| Formula | Symmetry | System | Functional | Remark | Result |
|---|---|---|---|---|---|
| FNbO4Zr | P222_1 | N-for-O substitution (next to 1 Nb), substituted fraction x = 1/16 | SevenNet-0 (machine-learned potential) | - | substitutional energy 4.6 eV |
| Ba2MgSr8 | C2/m | - | r²SCAN | - | separation of the closest pair of atoms 3.853 Å |
| MgSn2 | P-62m | Au substituting for Mg, 1 in 12 | AM05 | - | DOS within ~0.4 eV of E_F 0.464 states/eV per atom |
| Ag4I4STe11 | P1 | dopant pair: middle | PET-OMat-S (machine-learned potential) | - | E(pair) − E(isolated defects) -0.029 eV |
| (100) CaHf2Ir2 surface | I4/mmm | 8.8-Å-thick slab | optB86b-vdW | - | workfunction 3.7 eV |
| SrMn2F6 | C2/m | (010) surface, 6.1 Å film | HSEsol | not the ground state | maximum local spin moment 4.457 μ_B |
| Au2CaZn5 | Immm | neutral Au antisite on the Zn site (10-fold site), vs. pure elements, 24 atoms/cell | PET-OMat-S (machine-learned potential) | - | formation enthalpy -0.2 eV |
| Co2IrPdSi2 | P4mm | - | HSE12 | doubtful: it relaxed to a cell whose proportions differ from the given one's by over 8% | calculated E_gap 0.0 eV |
| FeGaHf4 | P4/mcc | Al-for-Ga substitution, substituted fraction x = 1/4 | PBEsol | - | DOS within ~0.4 eV of E_F 1.147 states/eV per atom |
| Na4PtO4 | I4/m | - | r²SCAN | - | average volume per atom 13 Å3/atom |
| Sc3NiC4 | Immm | (100) surface, 8.5 Å film | MS-B86bl | doubtful: it includes the strain energy of another functional's geometry | surface energy 2.1 J m-2 |
| Zn2Si2PAs3 | C2 | Ge substituting for P, 1 in 4 | r²SCAN+SOC | - | substitutional energy 1.7 eV |